DFT results

Task: estimate the r2SCAN meta-GGA result for PtAgF4 [Fmmm, orthorhombic].
Answer: density of states within about 0.4 eV of the Fermi energy 1.032 states/eV per atom

Task: estimate the r2SCAN meta-GGA result for As substituting for P (site 3 of 3) in Ga6Al2N5P3 [Cm] (1 in 6).
Answer: density of states within about 0.4 eV of the Fermi energy 0.031 states/eV per atom

Task: estimate the r2SCAN+rVV10 result for V substituting for Mn in MnAl12 [Im-3] (1 in 4).
Answer: density of states within about 0.4 eV of the Fermi energy 0.318 states/eV per atom

Task: estimate the rev-vdW-DF2 result for Bi substituting for Se (site 2 of 2) in NbSe2 [P63/mmc] (1 in 32) (remark: doubtful: the cells may differ in a second way, such as a distortion that only some of them made, so their differences needn't come from the stated change).
Answer: density of states within about 0.4 eV of the Fermi energy 0.625 states/eV per atom

Q: What does rev-vdW-DF2 give for a neutral Ge vacancy in Ba2SnGe [P21/m] (32-atom cell)?
A: The density of states within about 0.4 eV of the Fermi energy is 0.580 states/eV per atom.

Task: estimate the SCAN+rVV10 result for neutral Sn(i) in Au2CuSn3 [P312, trigonal] (simulation box of 36 atoms).
Answer: density of states within about 0.4 eV of the Fermi energy 0.336 states/eV per atom

Q: What does LDA (VWN) give for TiCu2Ni3 [Imm2, orthorhombic]?
A: The density of states within about 0.4 eV of the Fermi energy is 0.743 states/eV per atom.

Q: What does BEEF-vdW give for CdSnS2 [P4/mmm, tetragonal]?
A: The density of states within about 0.4 eV of the Fermi energy is 0.156 states/eV per atom.

Q: What does HSEsol give for neutral Vac(Ca) in CaZnIn [Pnma, orthorhombic] (simulation box of 24 atoms)?
A: The density of states within about 0.4 eV of the Fermi energy is 0.372 states/eV per atom.

Q: What does r2SCAN+rVV10 give for neutral O(i) in HfTaNbC3 [P3m1, trigonal] (simulation box of 48 atoms)?
A: The density of states within about 0.4 eV of the Fermi energy is 0.350 states/eV per atom.

Q: What does HSE06 hybrid DFT give for neutral Vac(Al) (next to 3 Al and 2 Rh) in BaRhAl6 [P4/mmm, tetragonal] (simulation box of 32 atoms)?
A: The density of states within about 0.4 eV of the Fermi energy is 0.348 states/eV per atom.

Task: estimate the r2SCAN meta-GGA result for Sr2AuIn7 [P4mm, tetragonal].
Answer: density of states within about 0.4 eV of the Fermi energy 0.282 states/eV per atom

Task: estimate the r2SCAN meta-GGA result for Ce(Nb) in niobium metal (Nb) (on 1 of 32 sublattice sites).
Answer: density of states within about 0.4 eV of the Fermi energy 1.348 states/eV per atom

Q: What does r2SCAN meta-GGA give for neutral C(i) in HfTa2C2 [Immm, orthorhombic] (simulation box of 35 atoms)?
A: The density of states within about 0.4 eV of the Fermi energy is 0.305 states/eV per atom.

Q: What does r2SCAN+rVV10 give for Fe5BrO8 [Pmm2, orthorhombic] (dopants on mutually distant sites) (remark: doubtful: the cell isn't fully relaxed)?
A: The density of states within about 0.4 eV of the Fermi energy is 0.383 states/eV per atom, the spin polarization ratio near the Fermi energy is -76.34 %, the M_tot per cell is 33.82 Bohr magnetons and the maximum spin magnetic moment on a single atom is 3.991 Bohr magnetons.

Task: estimate the DFT (PBEsol) result for Pd5Zn2Si [Pbam, orthorhombic].
Answer: density of states within about 0.4 eV of the Fermi energy 0.273 states/eV per atom, Hill-averaged shear modulus GH 63.79 GPa, polycrystalline Young's modulus (Hill) 171.4 GPa, isotropic Poisson ratio (VRH) 0.343, longitudinal wave velocity of the polycrystalline aggregate 5.074 km s⁻¹ and transverse wave speed cT in a polycrystalline solid 2.479 km s⁻¹

Task: estimate the DFT (PBEsol) result for Ni substituting for Pd in Pd2AgSn [Fm-3m] (25% Ni).
Answer: density of states within about 0.4 eV of the Fermi energy 0.460 states/eV per atom

Task: estimate the DFT (PBEsol) result for Al(Sn) in SnSi7 [P21/m, monoclinic] (12.5% Al doping).
Answer: density of states within about 0.4 eV of the Fermi energy 0.142 states/eV per atom

Q: What does DFT-LDA give for In(Si) (4-fold site) in Zr2NiSi2 [C2/m, monoclinic] (on 1 of 12 sublattice sites) (remark: doubtful: the average over energy may be far from the value at the Fermi level itself, and can even change the other way)?
A: The density of states within about 0.4 eV of the Fermi energy is 0.563 states/eV per atom.

Task: estimate the DFT-LDA result for I(Se) in 1T-vanadium diselenide [P-3m1, trigonal] (on 1 of 18 sublattice sites).
Answer: density of states within about 0.4 eV of the Fermi energy 0.742 states/eV per atom, spin polarization ratio near the Fermi energy 4.72 %, M_tot per cell 1.355 Bohr magnetons and maximum spin magnetic moment on a single atom 0.339 Bohr magnetons

Q: What does WC give for Al substituting for Mn in MnCo2Ge [Fm-3m] (25% Al)?
A: The density of states within about 0.4 eV of the Fermi energy is 0.394 states/eV per atom, the spin polarization ratio near the Fermi energy is 49.21 %, the M_tot per cell is 16.04 Bohr magnetons and the maximum spin magnetic moment on a single atom is 2.918 Bohr magnetons.

Task: estimate the DFT (PBEsol) result for Bi(Sb) in SrPdSb [P63/mmc, hexagonal] (on 1 of 8 sublattice sites).
Answer: density of states within about 0.4 eV of the Fermi energy 0.682 states/eV per atom

Q: What does mTASK give for neutral Vac(As) in Y4GaAsS2 [P2/m, monoclinic] (simulation box of 32 atoms)?
A: The density of states within about 0.4 eV of the Fermi energy is 0.235 states/eV per atom.

Task: estimate the HSE06 hybrid DFT result for Co(Pt) in NbPtSi [Pnma, orthorhombic] (on 1 of 8 sublattice sites).
Answer: density of states within about 0.4 eV of the Fermi energy 0.397 states/eV per atom